Calculations on orthorhombic Mg₂BiSb₃O₁₂ (space group Cmm2, #35) with LDA (remark: doubtful: it includes the strain energy of another functional's geometry) yield an energy of mixing ΔE_mix (reference states: MgBi₂O₆ and MgSb₂O₆, both in space group P42/mnm) of 3.698 meV atom⁻¹.